Calculated properties

revPBE gives Be3Al (P-6m2) a density of electronic states g(E) within roughly 0.2 eV on either side of the Fermi level of 0.295 states/eV per atom and an avg. Fermi velocity vF of 8.608 10⁵ m/s.

PBEsol gives PtNiAl3 (P3m1) (-0.5% biaxial strain in the (11-20) plane) a density of electronic states g(E) within roughly 0.2 eV on either side of the Fermi level of 0.209 states/eV per atom, an energy difference ΔE with respect to the unstrained lattice of 0.706 meV/atom and a mean in-plane stress (negative in compression) of -1.520 GPa.

PBE predicts that BiAlPAs (P3m1) (on the lattice of InAlPAs) has a density of electronic states g(E) within roughly 0.2 eV on either side of the Fermi level of 0.259 states/eV per atom and an avg. Fermi velocity vF of 5.599 10⁵ m/s.

WC predicts that hcp elemental chromium has a density of electronic states g(E) within roughly 0.2 eV on either side of the Fermi level of 1.551 states/eV per atom and an avg. Fermi velocity vF of 3.230 10⁵ m/s.

PBE gives RuAl2Co (Fm-3m) (remark: doubtful) a density of electronic states g(E) within roughly 0.2 eV on either side of the Fermi level of 0.510 states/eV per atom.

PBEsol predicts that ZnAl2PbO6 (P-6m2) (on the lattice of ZnSc2PbO6) has a density of electronic states g(E) within roughly 0.2 eV on either side of the Fermi level of 0.216 states/eV per atom.

r2SCAN predicts that LiBiSe3 (R-3c) (on the lattice of LiNbSe3) has a density of electronic states g(E) within roughly 0.2 eV on either side of the Fermi level of 0.735 states/eV per atom.

PBE gives TiNbCl6 (Fm-3m) (at 1 GPa) a density of electronic states g(E) within roughly 0.2 eV on either side of the Fermi level of 0.652 states/eV per atom.